Simulation summary

## W6ReMo (Pmmm), 2 + 2 superlattice
PBE results
mean distance from Re to its 14 nearest neighbours: 2.939 Å